CaPdZn (P-62m) | r2SCAN | interband ε2 (3 eV) 6.8 | interband ε2 (5 eV) 3.4